{"formula": "silicon", "case": "substitutional B impurity next to a substitutional Te impurity (B_{Si}–Te_{Si}), charge +1", "xc": "r²SCAN", "remark": "such values missed their lab check; one k-point can split like atoms by about 0.3 eV; the frozen core may make Si's shifts 10 to 20% too large", "initial-state contribution to the Si 2p XPS binding-energy shift from the pristine crystal, averaged over 2 atoms 2.6 Å from the defect centre [eV]": 0.25, "initial-state shift in Si 2p core-electron binding energy (ΔCEBE) from its perfect-crystal value, for a single atom 2.7 Å from the defect center [eV]": 0.25, "initial-state contribution to the Si 2p XPS binding-energy shift from the pristine crystal, averaged over 3 atoms 3.3 Å from the defect centre [eV]": 1.03, "initial-state contribution to the Si 2p XPS binding-energy shift from the pristine crystal, averaged over 5 atoms 3.9 Å from the defect centre [eV]": 0.23, "initial-state contribution to the Si 2p XPS binding-energy shift from the pristine crystal, averaged over 2 atoms 4.1 Å from the defect centre [eV]": 0.35, "initial-state contribution to the Si 2p XPS binding-energy shift from the pristine crystal, averaged over 3 atoms 4.6 Å from the defect centre [eV]": 0.13}